{"compound": "Ag₂GaBTe₃Se", "space_group": "P1, triclinic", "method": "PBEsol+D3", "ΔE_mix vs. I4̄ Ag₂GaBSe₄ and I4̄ Ag₂GaBTe₄ [meV atom⁻¹]": 1.559}